compound, system, theory, remark, isotropic ¹⁷O hyperfine coupling a [MHz], axial ¹⁷O hyperfine coupling b (A∥ = a + 2b) [MHz], quadrupole coupling eQVzz/h of ¹⁷O [MHz], net spin on the atom (in its Voronoi cell) [electrons]
monoclinic HfO2, "magnesium atom occupying a hafnium lattice site (Mg(Hf)), charge -1, spin 1/2, about C1 symmetry, nucleus: O with 2 Hf at 1.98 to 2.06 Å and 1 Mg at 2.02 Å, 2.78 Å from the atom with the most spin", PBEsol on HSE06 geometries, this charge is never the stable one, -5.18, -8.63, 1.13, 0.055